1. AlMn4B4 (#71): DFT-r2SCAN bulk modulus 155 GPa
2. ZrTe (#109): r2SCAN+rVV10 total magnetic moment per atom 0.00 μ_B/atom
3. Al2RhFe (#139): DFT-r2SCAN total magnetic moment per atom 0.00 μ_B/atom
4. AlCoY(1 0 1) (#74): DFT-r2SCAN work function φ 2.90 eV
5. InPd2Mg (#139): DFT-r2SCAN calculated bandgap 0.00 eV
6. SnCu4Mn (#216): DFT-r2SCAN bulk modulus 126 GPa
7. Zr7Ba6CsO21 (#148): DFT-PBEsol shear modulus 91 GPa, Young's modulus 230 GPa
8. Al2BeSiN4 (#33): DFT-HSE06 calculated bandgap 6.42 eV
9. Mn3Mg2O8 (#212): DFT-HSE06 calculated bandgap 3.69 eV
10. Bi2Sb3As3O12 (#7): DFT-r2SCAN V/N 16.8 Å³/atom
11. Mo2Na2O7 (#12): DFT-r2SCAN shear modulus 14 GPa, Young's modulus 36 GPa
12. SrMn4(PO4)6 (R-3), element: O: r2SCAN+U surface V_O formation energy -0.63 eV
13. Pt9Ru3Y4 (#221): DFT-r2SCAN (remark: the magnetic order is undecided) total magnetic moment per atom 0.00 μ_B/atom
14. Al18AsN17 (#26): DFT-r2SCAN total magnetic moment per atom 0.00 μ_B/atom
15. Ga2SrO4 (#82), ion: H, by: interstitial, directions: 3: a search for hops corrected in HSE06 (with a learned potential, which alone relaxed some or all structures) 3D migration barrier of interstitial H (HSE06) 0.76 eV
16. ZnRh2Co (#123): DFT-r2SCAN E_f -0.21 eV atom⁻¹